When LaLuO3 [No. 62] (+1.6% (010) biaxial strain) is calculated with MACE-MPA-0 (machine-learned potential), the E(ε) − E(0) is 5.968 meV atom⁻¹ and the average in-plane normal stress (+ tensile, − compressive) is 4.011 GPa.
We ran PET-OMat-S (machine-learned potential) on MoO6W [No. 85] (uniaxially strained by -1.5% along [100]) and found that its volume per atom is 14.0 Å³/atom.
We ran PBE on KAlMo2O8 [P-3m1] (+2.4% biaxial strain in the (0001) plane) and found that its lattice strain Δd/d_0 of the (0001) planes is -1.935 %.
We ran EAM (force field) on Co3Fe4Ni [No. 229] and found that its lowest ω_opt(Γ) (< 0 if imaginary) is 75.04 1/cm.
When AuCoGe2Mn2 [No. 187] is calculated with MACE-MPA-0 (machine-learned potential) (remark: not the ground state), the lowest ω_opt(Γ) (< 0 if imaginary) is -96.92 1/cm.
We ran r2SCAN on HfN3VZr [No. 156] (remark: doubtful) and found that its volume per atom is 10.8 Å³/atom.
We ran LDA on a nanosheet of HfS8Sn3 (+1% in-plane biaxial strain) and found that its E(ε) − E(0) is 2.145 meV atom⁻¹ and its avg. in-plane σ_2D (tension > 0) is 0.887 N/m.
When Hf2ZrO6 [Immm] is calculated with PBEsol (remark: doubtful: it includes the strain energy of another functional's geometry), the E_form is -3.50 eV per atom.
We ran PET-MAD-S 1.6 (machine-learned potential) on CaSi2 [Pnma] and found that its E_form is -0.32 eV per atom. Measurements on CaSi2 (C12, R-3m) find a formation enthalpy of -151 kJ/mol (298 K).
We ran vdW-DF on AuH [P63mc] (remark: doubtful; without LO-TO splitting) and found that its highest phonon wavenumber at q = 0 (without LO–TO splitting) is 759 1/cm.
When Al4NP3 [No. 215] is calculated with PBE, the stiffness matrix element C44 is 72.07 GPa.
We ran PBEsol on CsCl-type LuMg (remark: without LO-TO splitting) and found that its highest phonon wavenumber at q = 0 (without LO–TO splitting) is 226 1/cm.